Calculated properties

We ran PBEsol on a neutral oxygen interstitial (O_i) in ordered Hf0.25Ti0.75N (Pm-3m, No. 221) (relative to the pure elements, supercell of 32 atoms) and found that its ΔEf is 1.20 eV.
We ran LDA on a neutral sodium vacancy (VNa) in BiNaF2Br2 (P4mm, No. 99) (referenced to the elemental phases, 24 atoms per supercell, biaxial ε∥ = +2% in (001)) (remark: doubtful: it includes the strain energy of another functional's geometry) and found that its ΔEf is 4.83 eV.